Simulation summary

When GaAlSe3 [R32] is calculated with MACE-MPA-0+D3(BJ) (machine-learned potential), the lowest Γ-point phonon frequency excluding acoustic modes (imaginary reported as negative) is 53.52 cm⁻¹.
When a sheet of Bi2Br3I3 (+2.4% uniaxial strain in its plane, at right angles to a shortest lattice vector) is calculated with PET-OMat-S (machine-learned potential), the energy relative to the unstrained structure is 1.058 meV per atom and the uniaxial stress (tension positive) is 0.221 N/m.